Computed values

[HSE06 (partly with r2SCAN force constants) + T-matrix and Boltzmann transport] zincblende AlSb, magnesium replacing aluminum, net charge -1 per defect, number density 1 x 10^20/cm^3, scattering by free charge carriers excluded (remark: the same calculation in r2SCAN missed its lab check on dopants that give free carriers): mean phonon-defect scattering rate τ⁻¹ at 0.5 THz from the mass perturbation V_M alone = 3e-05 ns⁻¹, mean phonon-defect scattering rate τ⁻¹ at 1 THz from the mass perturbation V_M alone = 0.00059 ns⁻¹, mean phonon-defect scattering rate τ⁻¹ at 1.5 THz from the mass perturbation V_M alone = 0.0055 ns⁻¹, mean phonon-defect scattering rate τ⁻¹ at 2 THz from the mass perturbation V_M alone = 0.032 ns⁻¹, mean phonon-defect scattering rate τ⁻¹ at 3 THz from the mass perturbation V_M alone = 0.044 ns⁻¹
[r2SCAN on r2SCAN+rVV10 geometries] polar o-phase (Pca21) Hf0.5Zr0.5O2 (011) film with 4 layers of metal ions and vacuum on both sides, spontaneous polarization along c, Hf/Zr/Hf/Zr plane sequence, bare slab (remark: not checked against measurements; includes the effect of the field from its faces' net charge; it may have no barrier to the lower form; only metastable): surface excess energy per unit area relative to the parent crystal, averaged over both sides = 1.778 J m-2, total energy relative to the bulk m-phase (P21/c) = 1094.6 meV per cation
[r2SCAN] N at the coincidence interface of Ir(111) with cubic (3C) SiC(111) terminated by Si, lowest-energy site, one solute atom per 0.77 nm², 4:3 surface unit cell match, twist angle 30°, SiC strain 1.9% and 1.9% (remark: an idealized interface, with no sites tried inside the SiC): closest N-Si separation at the solute atom = 1.74 Å, closest N-Ir separation at the solute atom = 1.93 Å, N solute charge from Bader analysis = -1.36 e, atomic magnetic moment of the N solute, Hirshfeld partitioning = 0.00 μ_B, V_Voronoi of the N solute = 10.0 Å^3
[r2SCAN on r2SCAN+rVV10 geometries] amorphous SiC:H dielectric whose H atomic fraction is 42% (represented by Si40C44H60), reaction Si-CH3 + H2O → Si-OH + CH4 of one molecule with one Si-CH3 bond, single typical site, bond length 1.89 Å, first shell of target Si: 4 C, of leaving C: 3 H and 1 Si, angles to the bond at C: 104°, 109°, 122° (remark: barely checked against measurements; the glass is a bond-switching model; probably about 0.2 eV too low, to judge by coupled cluster on molecules): energy of the transition state with respect to the separated reactants (free molecule and glass) = 2.20 eV, ΔE‡ relative to the molecule's lowest minimum beside the bond = 2.43 eV